DFT results

Calculations on InAlNSb in P3m1 with vdW-DF yield a density of states within about 0.2 eV of the Fermi level of 0.215 states/eV per atom.

With rev-vdW-DF2, we obtain for PbSnCTe in R3m a density of states within about 0.2 eV of the Fermi level of 0.330 states/eV per atom.

With DFT-PBE, we obtain for Bi2O2Te in I4/mmm a density of states within about 0.2 eV of the Fermi level of 0.069 states/eV per atom.

With DFT-PBE, we obtain for AgTaW2 in Cmm2 a density of states within about 0.2 eV of the Fermi level of 0.602 states/eV per atom and a mean Fermi velocity of 4.764 10⁵ m/s.